Computed values

Sr6PbFe4O10Br4Cl2 [P-4m2] by r²SCAN+U -> calculated density 4.71 g/cm^3, energy relative to competing phases 33 meV per atom
rhombohedral Mg3B4O [R-3m, No. 166] by isotropic Eliashberg theory in PBEsol -> superconducting Tc within the isotropic approximation to Eliashberg theory 9.9 K
rhombohedral RuBe3AlB [R3m, No. 160] by r²SCAN+rVV10 -> calculated density 5.18 g/cm^3, energy relative to competing phases -30 meV per atom, crystal binding energy relative to isolated atoms 5.16 eV per atom
LaY7O12 [C2/c] by HSE06 hybrid DFT -> calculated Eg 5.6 eV
tetragonal AgAlGeSe4 [I-4, No. 82] by r2SCAN meta-GGA -> calculated density 4.88 g/cm^3, energy relative to competing phases -1 meV per atom, crystal binding energy relative to isolated atoms 3.48 eV per atom
cubic Ba3BiN6 [Pm-3, No. 200] by r²SCAN, from the Fermi surface -> direction-averaged plasma frequency 0.89 eV
GaGeSe [P-3m1], gap: HSE06, wavelength: 589, thickness: 500 by an independent-particle absorption spectrum with spin-orbit coupling (r²SCAN, with HSE06's shift) -> calculated absorption onset relative to the band gap with spin–orbit coupling 0.33 eV, refractive index n at 589 nm (with SOC) 3.29, birefringence at 589 nm with SOC 0.085
Ti3BeB4C [P-6m2] by phonons alone in r²SCAN, at 300 K -> r2SCAN electron mean free path at 300 K 29.6 nm
monoclinic HgV2O6 [C2/m, No. 12] by r²SCAN+D4 -> shear modulus G 34 GPa, Young modulus 88 GPa
Sr4Cu2O7 [P21/c] by r²SCAN's bands fitted to HSE06's (with spin-orbit coupling) -> Eg used (HSE06+SOC) 2.21 eV
monoclinic LaY2C4 [C2/m, No. 12], (001) surface plane by r²SCAN+rVV10 -> surface formation energy 1.0 J/m²
orthorhombic ordered Mg0.5Cd0.5Sb2 [F222, No. 22], temperature: 300, mass of: Mg, mass: 112.4 by Boltzmann equation in r²SCAN+rVV10, with Mg's mass set to 112.4 -> Tr(κph)/3 at T = 300 K from the phonon Boltzmann equation at the r2SCAN level, with one atomic species assigned a different mass 1.60 W/(m·K), phonon thermal conductivity κph in the highest-κ direction at 300 K, from the Boltzmann equation with r2SCAN and a modified mass for one element 2.21 W/(m·K), κ_lat along the lowest-conductivity axis (T = 300 K, BTE, r²SCAN, mass of one atomic species changed) 1.29 W/(m·K), lattice thermal conductivity anisotropy κ_max/κ_min at 300 K with one element's mass changed (BTE, r2SCAN) 1.71, κ_lat (avg., isotopically pure, 300 K, r2SCAN-BTE, mass of one element modified) 1.61 W/(m·K), mean relative phonon linewidth at 300 K (BTE, r2SCAN, one element's mass changed) 2.20 %
monoclinic IrSiSe [P21/c, No. 14], gap: G0W0, wavelength: 365, period: 100, width: 30, height: 150 by Meep, on r²SCAN+rVV10 with the gap of G0W0 from r²SCAN -> wire-grid polarization extinction ratio (PER) at 365 nm 29.4 dB, optical transmittance of the wire grid at a wavelength of 365 nm 59 %
rhombohedral Al3Ge2Sb3 [R3m, No. 160], temperature: 300 by Boltzmann equation in PET-MAD, on a structure that the potential relaxed and DFT didn't -> average lattice thermal conductivity at 300 K from the Boltzmann transport equation with a machine-learned potential 26.45 W/(m·K), phonon thermal conductivity in the direction of highest conductivity at 300 K from Boltzmann transport calculations with an ML potential 27.33 W/(m·K), MLIP-BTE phonon thermal conductivity at 300 K, minimised over all directions 24.69 W/(m·K), ratio of maximum to minimum directional lattice thermal conductivity at 300 K from the Boltzmann transport equation with a machine learning interatomic potential 1.11, mean lattice contribution to the thermal conductivity at 300 K with all elements monoisotopic (Boltzmann equation, machine-learnt potential) 27.47 W/(m·K), mean frequency-normalised phonon linewidth at 300 K from MLIP-based Boltzmann transport 0.35 %
tetragonal Mg4VO5 [I4/mmm, No. 139] by r²SCAN+U -> maximum atomic magnetic moment μ_max 2.17 μB, saturation magnetic polarisation Js 0.00 T, lowest energy among non-FM spin configurations, referenced to FM -208 meV per magnetic atom
monoclinic Rb4FeCrO8 [P21/m, No. 11] by r²SCAN+U (remark: the magnetic order is undecided) -> total magnetic moment per atom 0.1 μ_B/atom
monoclinic Rb4Hf2(O2)F10 [C2/m, No. 12] by r²SCAN+rVV10 -> volume per atom 16 Å³/atom
monoclinic KSb3S5 [P21/c, No. 14], (10-1) surface plane by r²SCAN+rVV10 -> surface formation energy 0.3 J/m²
orthorhombic LiSrBi [Pnma, No. 62] by r2SCAN meta-GGA -> calculated density 5.79 g/cm^3, energy relative to competing phases -77 meV per atom, crystal binding energy relative to isolated atoms 2.89 eV per atom
monoclinic Bi13Sb2 [C2/m, No. 12] by r²SCAN+rVV10 -> calculated density 9.56 g/cm^3, energy relative to competing phases 51 meV per atom, crystal binding energy relative to isolated atoms 2.53 eV per atom, density of states at the Fermi energy 0.49 per eV per atom
orthorhombic ScZr2Ir2AgSnSb2 [Imm2, No. 44] by HSEsol -> volume per atom 21 Å³/atom
PdGe2O6 [P42/mnm] by r2SCAN meta-GGA -> shear modulus G 121 GPa, Young modulus 312 GPa
tetragonal VMo4GeB2 [I4/mcm, No. 140], (110) surface plane by r2SCAN meta-GGA -> surface formation energy 3.0 J/m²
CeThO4 [R-3m], temperature: 300 by Boltzmann equation in r²SCAN -> isotropic average of the lattice thermal conductivity tensor at 300 K (Boltzmann transport, r2SCAN meta-GGA) 9.64 W/(m·K), r2SCAN phonon thermal conductivity κph in the direction of poorest heat conduction at 300 K 9.40 W/(m·K), max/min LTC anisotropy at 300 K (DFT-r2SCAN + BTE) 1.05, r2SCAN Boltzmann-equation mean phonon linewidth relative to frequency at 300 K 2.33 %, relative coherence contribution to the lattice thermal conductivity at 300 K (BTE, r2SCAN) 5.30 %
HfTeSe [P2/m], temperature: 300, bands: hse06 by Boltzmann transport at a constant relaxation time (r²SCAN's bands fitted to HSE06's, with spin-orbit coupling) -> thermopower of the undoped material at 300 K 81 μV K⁻¹
orthorhombic CuPd4O5 [Ama2, No. 40] by r²SCAN+U -> energy relative to competing phases 4 meV per atom
tetragonal Ba2CuTe4 [P-4m2, No. 115], wavelength: 633, thickness: 10 by r2SCAN meta-GGA -> a* (redness/greenness) 29, color coordinate b* 8, CIELAB chroma 30, flat-surface absorptance averaged over the solar spectrum 51 %, luminous transmittance in daylight (10 nm film) 84 %, hyperbolic bandwidth 1.49 eV
tetragonal Nb5Si3 [I4/mcm, No. 140], (310) surface plane by r2SCAN meta-GGA -> vacuum work function 4.0 eV
hexagonal Sc2ZnB6 [P6/mmm, No. 191] by GGA-PBEsol -> calculated density 4.29 g/cm^3, energy relative to competing phases 92 meV per atom, density of states at the Fermi energy 0.24 per eV per atom
monoclinic HgAuGaTe2I2 [P21, No. 4] by r²SCAN+rVV10 -> ΔEf -0.3 eV per atom
Cu2SiTe3 [Cc] by perturbation theory (r²SCAN) -> ε∞ (AMSET input) 14.4
cubic Cs6Te [Fd-3m, No. 227] by r2SCAN meta-GGA -> volume per atom 134 Å³/atom